crystal, symmetry, system, method, remark, result
C3Mg2 (100) surface, "C2/m, no. 12", film 4.7 angstroms in thickness, HSE06 hybrid DFT, -, calculated band gap 2.21 eV
L12 FePd3, -, "Be substitutional on Pd (Be_Pd), on 1 of 24 sublattice sites", GGA-PBEsol, -, density of states within about 0.4 eV of the Fermi level 0.998 states/eV per atom; spin polarisation near the Fermi level -54.91 %; net spin moment of the cell 32.84 μB; largest spin moment on one atom 3.301 μB
Cu2GeSe3 (100) surface, "Cmc2_1, no. 36", film 11.7 angstroms in thickness, r2SCAN+SOC, doubtful: it includes the strain energy of another functional's geometry, surface energy 0.25 J/m²
Nb2Mo7W5, Pm, -, v2-sregTM, -, density of states within about 0.4 eV of the Fermi level 0.490 states/eV per atom
Al5InP6, "C222, no. 21", "neutral Cu in an interstitial position (Cu_i), calculated in a cell of 24 atoms", r2SCAN meta-GGA, -, calculated widest gap near the Fermi level 1.622 eV; calculated gap between filled and empty levels 0.000 eV
Mg2Au4AgAl, R-3m, "(11-20) surface, 11.4 Å film", PET-MAD-S 1.6 (machine-learned potential), -, surface energy 0.94 J/m²
MgSSe3Zn3 (11-20) surface, "P3m1, no. 156", film 9.9 angstroms in thickness, HSEsol, -, calculated smallest direct gap 3.169 eV
Au10SrZn2, "P-1, no. 2", "neutral Au vacancy (V_Au) (14-fold site), 26-atom cell, chemical potentials of the pure elements", r2SCAN meta-GGA, -, formation energy 0.43 eV